Calculated properties

an O vacancy near the interface of amorphous ZrO2 on amorphous Al2O3, 0.6 Å into the amorphous ZrO2 from interface 2, at a site bonded to 1 Al + 3 Zr by r2SCAN meta-GGA (remark: one site in one model; a metastable level in HSE06; the same calculation in HSE06 missed its lab check) → transition level above valence band of amorphous ZrO2 (+1/0) 2.82 eV
H interstitial near the amorphous ZrO2/amorphous SiO2 interface, site in a-SiO2 at 1.3 Å from interface no. 1, bound to 1 O in the +1 state and to 1 Si in the -1 state by r2SCAN meta-GGA (remark: one site in one model; one charge is only metastable; the H stays a proton, with its electrons on the stack's own atoms; the same calculation in HSE06 missed its lab check) → transition level above valence band of amorphous ZrO2 (+1/0) 4.46 eV